| Crystal | Space group | Method | Remark | Formation enthalpy [eV per atom] |
|---|---|---|---|---|
| Ag5CuSn2 | Pm | revTPSS | doubtful: it includes the strain energy of another functional's geometry | -0.05 |